Calculated properties

With r2SCAN meta-GGA, we obtain for tetragonal Zr3FePd12 [#123] a largest spin moment within a sphere of 3.67 μB. Calculations on tetragonal ZrMnGe [#129] with r2SCAN meta-GGA yield a unscreened plasma energy of free electrons of 3.59 eV, a least unscreened plasma energy over polarisations of 2.93 eV, a lowest plasmon of 17.20 eV, a sunlight absorbed by an opaque piece of 48 %, a daylight through a 10 nm film of 27 % and a width of hyperbolic range of 0.00 eV. With r2SCAN+U, we obtain for triclinic LiFeBO3 [#1] an electrons per atom (filled shells, Fe 3d) of 6.2, a band centre from the valence band top (filled shells, Fe 3d) of -3.29 eV, an electrons per atom (filled shells, B 2p) of 1.1, a band centre from the valence band top (filled shells, B 2p) of -5.98 eV, an electrons per atom (filled shells, O 2p) of 5.1 and a band centre from the valence band top (filled shells, O 2p) of -4.33 eV. Calculations on monoclinic Ba2NpO2(PO4)2 [#12] with r2SCAN shifted to the HSE06 gap yield a refractive index at 589 nm (along b) of 1.71, a refractive index at 589 nm (perpendicular to the bc plane) of 1.72 and a refractive index at 589 nm (along c) of 1.78. Calculations on tetragonal CoZn [#123] with r2SCAN meta-GGA yield a colour CIELAB (L*) of 77, a colour CIELAB (a*) of 3, a colour CIELAB (b*) of 2 and a colour CIELAB (C*) of 4. Calculations on orthorhombic Cu8SiS6 with r2SCAN meta-GGA yield an elastic constant (C44) of 37.8 GPa, an elastic constant (C55) of 28.8 GPa and an elastic constant (C66) of 25.8 GPa. Calculations on Zr4InSnC2 [P-6m2] with r2SCAN meta-GGA yield a mean Bader basin volume (Zr) of 14.4 Å³, a mean Bader basin volume (In) of 29.4 Å³, a mean Bader basin volume (Sn) of 28.9 Å³ and a mean Bader basin volume (C) of 15.0 Å³. With r2SCAN meta-GGA, we obtain for tetragonal MgZr4Rh5 [#123] a states at the Fermi level of 0.70 per eV per atom. Calculations on trigonal Rb3Cu2CdCl9 [#164] with r2SCAN+rVV10 yield a volume of 24.1 Å³/atom. With r2SCAN meta-GGA, we obtain for orthorhombic NiPdGe2 [#26] a quadrupole coupling size (Pd) of 46.6 MHz and a highest NQR line (Pd) of 12.9 MHz. With r2SCAN+rVV10 shifted to the HSE06 gap, we obtain for monoclinic HfZr2S6 [#12] a refractive index at long wavelengths of 2.84, an electronic permittivity of 8.05, a refractive index at 589 nm of 3.30, a birefringence at long wavelengths of 0.390, a birefringence at 589 nm of 0.557 and an onset of direct absorption at 1 per μm of 2.35 eV. With r2SCAN meta-GGA, we obtain for orthorhombic Zr5Ga2Bi2 [#64] a volume of 22.4 Å³/atom.